DFT results

polar orthorhombic (Pca21) Hf0.5Zr0.5O2 with Sc on 3.12% of the cation sites and P on 3.12% of the cation sites, zero pressure, single Hf15Zr15ScPO64 SQS realization, uniform (no nucleation or domain walls) switching via Pbcm with through-plane O displacement past the cations / GGA-PBEsol (remark: the same calculation in r2SCAN+rVV10 missed its lab check; real films switch at far lower fields) / forward intrinsic coercive field (maximum-slope estimate from the switching path): 32.9 MV/cm / intrinsic coercive field from max. dE/dP along the path, backward switching: 33.8 MV/cm